Q: What does r²SCAN give for substitutional B on Si sites at the (131) twin boundary of C54-TiSi₂ (Si site, 0.4 Å from GB plane, Γ = 1/(0.73 nm²), axes a < b < c) (remark: not checked against measurements)?
A: The impurity segregation energy with respect to a substitutional lattice site in bulk TiSi₂ (negative if bound) is -0.79 eV.

Q: What does r²SCAN give for an atom of antimony in place of silicon at the coherent boundary between the (001) face of C54 TiSi₂ and the O-terminated (0001) face of α-quartz SiO₂ (substituting for Si 1.3 Å from the interface plane, one solute atom per 0.59 nm², matched at 1:1 surface cells, rotated by 0.1°, SiO2 strained by -2.9% and -3.4%, with a the shortest axis and c the longest) (remark: not checked against measurements; an idealized interface, with no sites tried inside the SiO2)?
A: The impurity segregation energy with respect to a substitutional lattice site in bulk TiSi₂ (negative if bound) is -0.38 eV.

Task: estimate the RPBE result for B substituting for Si at the metastable form of the coincidence interface of C54 TiSi2(001) with N-terminated wurtzite AlN(000-1) (solute coverage of one atom per 0.79 nm², surface unit cells matched 4:9, relative rotation 0.1°, 2.5% and 1.9% strain on AlN, a < b < c setting) (remark: not checked against measurements; an idealized interface, with no sites tried inside the AlN; the clean interface may be only metastable).
Answer: E_seg,min (from a substitutional site in bulk TiSi₂, negative if bound) -1.16 eV